crystal	case	method	remark	standard deviation among samples of the sum E_f(most stable site) + long-range Em, charge +1 [eV]
interstitial H in amorphous In-Sn-Zn-O with an In:Sn:Zn atomic ratio of 1:1:1	Fermi level at the conduction band minimum, against ½H2	DFT-HSE06	a learned potential made the glass; the activation energy is too high, to judge by measurements on In-Ga-Zn oxides	0.11